AuTlMn3O8 [Cm]
functional: GGA-PBEsol
mean bond length between the Tl site and its 6 nearest neighbours: 2.337 Å